| formula | symmetry | system | theory | remark | E_form [eV per atom] | lab value |
|---|---|---|---|---|---|---|
| Cd2Sn2PSb3 | C2 | - | vdW-DF3-opt2 | - | -0.01 | - |
| monoclinic MgGa₂Se₂Te₂ | C2 | - | r²SCAN | - | -0.75 | - |
| monoclinic CsAgBiCl₆ | C2 | - | r²SCAN | - | -1.20 | - |
| monoclinic Y₂RhSi₂ | C2/m | - | PBEsol | - | -1.03 | - |
| monoclinic Cd₃Zn₃S₄Se₂ | Cm | - | r2SCAN+rVV10 | - | -0.86 | - |
| trigonal CsScMnBr₆ | P312 | - | LDA | doubtful: it includes the strain energy of another functional's geometry | -1.76 | - |
| La4BiAsSe2 | P2/m | - | PBEsol | - | -1.66 | - |
| orthorhombic KInS₂ | Pna2₁ | - | PBEsol | - | -0.94 | - |
| La4SiP2Se | P-1 | - | optPBE-vdW | doubtful: it includes the strain energy of another functional's geometry | -1.51 | - |
| hexagonal Cu₆InSn | P6̄m2 | - | BEEF-vdW | doubtful: it includes the strain energy of another functional's geometry | 0.03 | - |
| TaSi3Ge4 | P-43m | - | PBEsol | - | 0.43 | - |
| YIn6 | P4/nbm | - | PET-MAD-S 1.6 (machine-learned potential) | - | -0.22 | - |
| Ag4SiCO6 | Pm | - | vdW-DF2 | - | -1.24 | - |
| monoclinic Co₂Ge₃O₈ | C2/m | - | r2SCAN+rVV10 | doubtful: it includes the strain energy of another functional's geometry | -1.63 | - |
| triclinic FePt₃Ni₂ | P1̄ | - | r²SCAN | - | -0.18 | - |
| tetragonal Nb₂TiGe₂ | P4/mbm | - | MS1 | doubtful: it includes the strain energy of another functional's geometry | -0.64 | - |
| orthorhombic GaLuO₃ | Cmcm | - | r²SCAN | - | -2.95 | - |
| orthorhombic FeRh₂Al₈ | Immm | - | r²SCAN | not the ground state | -0.54 | - |
| monoclinic HfZrS₂Te₂ | P2/m | sheet, 1L | MS0 | doubtful: it includes the strain energy of another functional's geometry | -1.24 | - |
| 1T-cobalt diselenide | - | - | r2SCAN+rVV10 | - | -0.32 | CoSe2 (Pa-3): formation enthalpy -92.5 kJ/mol, or -0.32 eV/atom (298.15 K, from cell measurements at 343 to 431 K, electrochemical cell) |
| monoclinic ordered Hf₀.₇₅Ti₀.₂₅Se₂ | P2/m | - | r2SCAN+D3(BJ) | - | -1.48 | - |
| orthorhombic V₅PtC₂ | Immm | - | PBEsol | - | -0.49 | - |
| trigonal Ir₃Si₂ | P3̄m1 | - | LDA | doubtful: it includes the strain energy of another functional's geometry | -0.64 | - |
| orthorhombic Ca₂Ni₄Al₃Ga | C222 | - | PBEsol | - | -0.41 | - |
| monoclinic Ag₅Te₂Se | C2/c | - | WC | doubtful: it includes the strain energy of another functional's geometry | 0.11 | - |
| hexagonal perovskite Ba₅Nb₄O₁₅ | - | - | LDA | doubtful: it includes the strain energy of another functional's geometry | -3.30 | - |
| hexagonal Ta₅CN₄ | P6̄m2 | - | PBEsol | - | -1.14 | - |
| Ta2Si3C5 | Cm | - | r²SCAN | - | -0.04 | - |
| tetragonal MgCd₂ZnS₄ | P4̄2m | - | SCAN+rVV10 | - | -1.05 | - |
| trigonal GaAlNP | P3m1 | - | r²SCAN | doubtful: it includes the strain energy of another functional's geometry | -0.49 | - |
| monoclinic Y₃Au₄Ga₂ | C2/m | - | HSE06 | doubtful: it includes the strain energy of another functional's geometry | -0.88 | - |
| monoclinic CaIrO₄ | C2/c | - | r²SCAN | - | -1.56 | - |